DFT results

Sc4Pt2PdNi (R-3m), at 4 gigapascals / r2SCAN / change in volume -2.724 %
RuAgF6 (P-31c), at 20 GPa / HSE06 / change in volume -36.71 %
Hf3Zr3N2 (R32), at 3 GPa / r2SCAN / change in volume -1.900 %
MnNiSi (P63/mmc), at 3 gigapascals / PBEsol / change in volume -1.484 %
In3Al4P4As3 (R3m), at 1.5 GPa / HSE06 / change in volume -1.921 %
C38H40Cl6N6O2S2 (P-1), at 1 gigapascals / rVV10 (remark: doubtful) / change in volume -6.072 %
Y3C2 (R-3m), at 1.5 gigapascals / r2SCAN / change in volume -2.611 %
Rb2KNb3O9 (P3m1), at 12 gigapascals / HSE06 / change in volume -8.215 %
MoPt4Ni3 (I4/mmm), at 6 gigapascals / r2SCAN / change in volume -2.181 %
PtCu6In (P-6m2), at 5 GPa / r2SCAN / change in volume -2.917 %
V5Se4 (I4/m), at 4 gigapascals / r2SCAN / change in volume -3.191 %
SnGe5 (Cm), at 1 gigapascals / r2SCAN (remark: doubtful: the cell may not be fully relaxed) / change in volume -1.678 %